Li12Mo5PoO24 [P1, #1] by HSE → theoretical least direct gap 3.81 eV, density 3.33 g/cm³
CsLuAu2Sb2 [P63/mmc, #194] by r²SCAN → magnetic moment 0.0 μB per atom
TiMnSb [P4/nmm, #129] by r²SCAN → formation energy -0.4 eV per atom
(AsH3)(H2S)7(As4S4)4 [P1, #1], neutral vacant As site by r²SCAN+rVV10 → change of the net moment by a vacancy 1 μB
PbZr2GeO8 [I-42m, #121] by QSGW with the vertex → band gap by QSGW with the vertex 3.79 eV, least direct gap by QSGW with the vertex 3.93 eV
NaCuO2(1 1 0) surface [Cmcm, #63] by r²SCAN+U → ionization energy 5.0 eV
TiPt6Zn [P4/mmm, #123] by r²SCAN → volume 15 Å³ per atom
YSc3C3 [P2221, #17] by r²SCAN+rVV10 → density 4.26 g/cm³, cohesive energy 6.30 eV/atom